Computed values

CsAuCdSe2 (Cmme), biaxially strained by -1.5% in the (001) plane by r²SCAN → static dielectric constant κ 9.8
NaRuF6 (P312) by RPA@r2SCAN → E_form -2.04 eV/atom
Na2HgO2 (I4/mmm), -0.5% uniaxial strain parallel to [100] by GGA-PBEsol → elastic strain energy 0.136 meV/atom, axial stress under uniaxial loading (tensile positive) -0.353 GPa
Pb2Ag2SeTeF2 (P4mm) by r²SCAN → minimum optical phonon frequency ω_min at the Γ point (imaginary modes negative) 21.24 cm⁻¹
BaAg2SnS2Se2 (C2), +2% biaxial strain in the (001) plane by GGA-PBEsol (remark: without LO-TO splitting) → highest-frequency Γ mode without LO–TO splitting 331 cm⁻¹
KCa2InI6 (R3) by r²SCAN → minimum optical phonon frequency ω_min at the Γ point (imaginary modes negative) 30.96 cm⁻¹, one-third of the trace of the high-frequency dielectric tensor 3.625, polarization-averaged long-wavelength refractive index 1.904, optical anisotropy Δn (n_e − n_o) -0.033
Cd2Hg2SSe2Te (C2) by rVV10 (remark: doubtful: it includes the strain energy of another functional's geometry) → E_form -0.31 eV/atom
Ga2SSeTe (Cm) by GGA-PBEsol (remark: without LO-TO splitting) → highest-frequency Γ mode without LO–TO splitting 319 cm⁻¹
AuMnS2 (R-3m), lattice parameters set to AuCoS2 values by PBEsol+DMFT → theoretical energy gap 0.00 eV
Hf2Ti2C (P-3m1) by r²SCAN → theoretical energy gap 0.00 eV
KNaSrSn (F-43m) by PET-OMat-S (machine-learned potential) → G_Hill 11.45 GPa, VRH Young's modulus 28.42 GPa, c11 30.95 GPa, c12 11.94 GPa, c44 12.97 GPa, ν_VRH 0.241
MoInZn2 (P4/mmm) by PET-OMat-S (machine-learned potential) → cell volume per atom 17.7 Å^3/atom
ordered Ge0.5Si0.5C (P-4m2), biaxially strained by +1.2% in the (001) plane by PBE0 → theoretical smallest valence-to-conduction band gap at the same k-point 3.430 eV
Ag3TaSe2Te2 (Cmm2) by r²SCAN → E_form -0.39 eV/atom
LiYSTe (P3m1) by MACE-MPA-0 (machine-learned potential) → c44 10.86 GPa, ν_VRH 0.296, polycrystalline P-wave velocity 3.936 km/s, shear sound speed (polycrystalline) 2.120 km/s, elastic Debye temperature θ_D 233.8 K
KIrSe2 (R3m) by PET-OMat-S (machine-learned potential) (remark: without LO-TO splitting) → highest-frequency Γ mode without LO–TO splitting 210 cm⁻¹